- orthorhombic calcium platinum antimonide CaPtSb (Pnma), r2SCAN-relaxed structure, b < a < c: r2SCAN + spin-orbit coupling + Boltzmann transport with a constant mean free path (remark: the same calculation in r2SCAN missed its lab check; so anisotropic that a polycrystal's value can lie far from the mean) apparent carrier density from the size of the mean Hall coefficient at 295 K 3.15 ×10²² cm⁻³, Hall mobility at 295 K per nm of mean free path 0.971 cm²/(V s)